Computed values

With rev-vdW-DF2, we obtain for HfCp(NMe2)3 adsorbed on bare Ir(111) (coverage 0.98 per nm², intact) (remark: partly dissociated, with a bond stretched by over 18%) a shortest Hf_ads–Ir_surf bond distance of 2.62 Å.